Simulation summary

RbLiHgTe2 [I-4m2] by DFT (PBEsol) -> Debye temperature from elastic constants 140.1 K